IrCl(CO)* -> Ir(CO)* + Cl* on IrSi(011) with Si termination, in the b < a < c setting was studied in rev-vdW-DF2 (remark: this method puts whole depositions too far uphill), where its reaction energy (each species adsorbed separately) equals -0.33 eV. The reaction SiH2Cl* → SiHCl* + H* (decomposition of an adsorbed fragment; the group's H moves to a surface Si atom that is two bonds from its site, and its Si atom bonds to a surface Si atom that is bonded to its site) at two neighbouring rebonded atoms at a step's foot (Si-SiH2Cl and Si-Cl) on otherwise clean Si(001)-2×1 with rebonded SB steps (4.73 nm² cell) was studied in HSE06-D3(BJ)//r2SCAN+rVV10 (remark: not checked against measurements; a bare dimer is flat rather than buckled in some state; the steps were kept buckled, though a level form with spins is lower in some methods), where its reaction energy equals -0.72 eV and its reaction energy (to the product, at the best site found) equals -1.01 eV. Within RPBE//r2SCAN+rVV10, the etch step (*O)3SiF + ClF3(g) → (*O)2SiF2 + *OClF2 (ClF3 breaking the Si-O back bond) on α-cristobalite SiO2(101) with a surface F concentration of 4.9 × 10¹⁴ atoms/cm² (cell area 1.63 nm²) (remark: not checked against measurements; other bonds change too) is found to have a reaction energy (from the separated reactants to the product) of 1.27 eV. The reaction O-H* + SiMe3(NMe2) → O-SiMe3* + HNMe2 (SiMe3(NMe2) = (dimethylamino)trimethylsilane) on monoclinic HfO2(-111) hydroxylated to 2.3 OH/nm² at terminal sites and 2.3 OH/nm² at bridging sites (surface cell area 1.31 nm²) was studied in rev-vdW-DF2//r2SCAN+rVV10 (remark: not checked against measurements; the reference surface relaxed to a lower form), where its reaction energy (from the separated reactants to the adsorbed products) equals -1.22 eV, its reaction energy (from the separated reactants to the separated products) equals -0.94 eV and its desorption energy of the gaseous product equals 0.29 eV. Within optB88-vdW//rev-vdW-DF2, CH3CH(a) → CH3C(a) + H(a) on the Co(0001) facet (remark: not checked against measurements) is found to have a reaction energy (each species adsorbed separately) of -0.58 eV. Within rev-vdW-DF2 on r2SCAN+rVV10 geometries, the reaction Si-N + H2O → Si-OH + H-N of one molecule with one Si-N bond in a-Si4O5N2 (for one 1.75 Å bond between the attacked Si (bound to 2 O, 2 N) and the leaving N (bound to 3 Si, at 115° and 129° to the bond), selected for a low-energy transition state) (remark: the same calculation in r2SCAN+rVV10 missed its lab check on reaction energies; a learned potential made the glass; the attacked bond doesn't fully break) is found to have a reaction energy (from the free gas and the empty glass, negative if favourable) of -0.32 eV. Within optB88-vdW//r2SCAN+rVV10, the reaction N-H* + EtI → N-C2H5* + HI (EtI = iodoethane) on amorphous Si3N4 with 4.3 NH2 and 4.3 NH per nm² (1.16 nm² cell) (remark: not checked against measurements; its edge-sharing tetrahedra may be unusually reactive; one patch of a glass that a learned potential made; the slab has a lower form) is found to have a reaction energy (from the separated reactants to the separated products) of 0.20 eV. the reaction CH2NC* + O* → CHNC* + OH* on Ru(0001) was studied in optB88-vdW//rev-vdW-DF2 (remark: not checked against measurements), where its reaction energy (each species adsorbed separately) equals 0.70 eV. Within HSE06-D3(BJ)//r2SCAN+rVV10, the reaction HfCp(NMe2)3 → Hf(C5H5)(NMe2)2* + NMe2* (HfCp(NMe2)3 = (cyclopentadienyl)tris(dimethylamido)hafnium) on amorphous WO3 with 4.1 OH/nm² (model of the native oxide on W) (surface cell area 1.46 nm²) (remark: not checked against measurements; one patch of a glass that a learned potential made) is found to have a reaction energy (from the separated reactants to the adsorbed products) of -1.78 eV. Within RPBE//rev-vdW-DF2, the reaction step from Al(CH3)2* and MoO2Cl2* to Al(CH3)2Cl* and MoO2Cl* on the Mo(110) facet (remark: this method puts whole depositions too far uphill) is found to have a reaction energy (each species adsorbed separately) of 0.04 eV. the bond-breaking step that turns adsorbed Ti(NH3)I4 into adsorbed Ti(NH3)I3 plus iodine adatom on N/Ti-terminated TiN(100) was studied in r2SCAN+rVV10//rev-vdW-DF2 (remark: this method puts whole depositions too far uphill), where its reaction energy (each species adsorbed separately) equals 0.18 eV. Within optB88-vdW//rev-vdW-DF2, the reaction SiClCH3* → SiCH3* + Cl* on Si-terminated TiSi(210) (axes b < c < a) (remark: not checked against measurements) is found to have a reaction energy (each species adsorbed separately) of 0.15 eV. the surface reaction cyclo[C(CH3)(SiH3)CHCHCHCH](ads) → cyclo[C(CH3)(SiH2)CHCHCHCH](ads) + H(ads) on ScSi(010) with Sc/Si termination (cell with c < a < b) was studied in rev-vdW-DF2 (remark: not checked against measurements; the program warned about an electronic state), where its reaction energy (each species adsorbed separately) equals -0.12 eV. Within RPBE//rev-vdW-DF2, the reaction SiH3SiH2SiH2* → SiH3SiH2* + SiH2* on Ni/Si-terminated NiSi(111) (remark: not checked against measurements) is found to have a reaction energy (each species adsorbed separately) of -0.67 eV. Within optB88-vdW//rev-vdW-DF2, CH3CO(a) → CH3C(a) + O(a) on the Ir(211) facet (remark: not checked against measurements) is found to have a reaction energy (each species adsorbed separately) of -0.26 eV. Within RPBE//rev-vdW-DF2, the conversion of adsorbed Ta(CH3)3Cl and adsorbed AlH3Cl into adsorbed TaH(CH3)3Cl and adsorbed AlH2Cl on Al-terminated Al3Ta(110) (remark: this method puts whole depositions too far uphill) is found to have a reaction energy (each species adsorbed separately) of -0.12 eV.